Al8Ag8CaSr3 (I4mm) was studied in BEEF-vdW (remark: doubtful: it includes the strain energy of another functional's geometry), where its mixing energy relative to SrAg2Al2 and CaAg2Al2 in the P4/nmm structure equals 0.453 meV/atom.